Formula & Space group & System & Functional & Remark & Result \\
\hline
Al4AgCo2Ir & C2 & - & HISS & - & computed band gap 0.0 eV \\
PbB2SnO6 & R-3 & - & hybrid DFT (HSE06) & - & mean electron mass 0.51 m_e \\
Mg2TaN3 & C2/c & -0.75% uniaxial strain along [010] & DFT (r2SCAN) & - & volume 12 Å³/atom \\
MgIn2CdCl6 & R3 & - & DFT (PBEsol) & - & hole mass (harmonic mean over directions) 1.541 m_e; shear modulus (Hill average) 5.31 GPa; Young's modulus (Hill average) 15.05 GPa; elastic constant C11 49.73 GPa; elastic constant C12 38.54 GPa \\
VCrRbCl6 & P-31c & ε_biax = +1.5% in the (0001) plane & TASK & - & net moment 0.7 μB/atom \\
Cu6TaVTe8 & P-4m2 & +3% biaxial strain in the (110) plane, other dimensions held & MACE-MPA-0 (machine-learned potential) & - & energy relative to the unstrained cell 10.21 meV/atom; mean in-plane stress, positive in tension 1.917 GPa \\
ordered BeZnS0.5Te1.5 & Pmm2 & at 1 GPa & MACE-MPA-0 (machine-learned potential) & - & volume 23 Å³/atom \\
Pb6AgBa & P4/mmm & - & hybrid DFT (HSE06) & doubtful: it includes the strain energy of another functional's geometry & energy of formation -0.2 eV/atom \\
Pb3ZnLa5 & P63/mcm & ε_biax = -1.6% in the (0001) plane & DFT (r2SCAN) & - & density of states within about 0.4 eV of the Fermi level 1.022 states/eV per atom; energy relative to the unstrained cell 6.029 meV/atom; mean in-plane stress, positive in tension -1.835 GPa \\
Sn4Ni2Ru5 & P3m1 & - & PET-OMat-S (machine-learned potential) & - & shear modulus (Hill average) 41.80 GPa; Young's modulus (Hill average) 115.9 GPa; elastic constant C11 257.2 GPa; elastic constant C12 143.6 GPa; elastic constant C13 122.3 GPa; elastic constant C33 244.5 GPa \\
Al5PtAgRh & P3m1 & - & DFT (r2SCAN) & - & density of states within about 0.2 eV of the Fermi level 0.183 states/eV per atom \\
ordered Ti2Sn0.5Si0.5C & P-6m2 & uniaxially strained by -1% along [11-20] & r²SCAN+D3(BJ)-ATM & - & volume 14 Å³/atom \\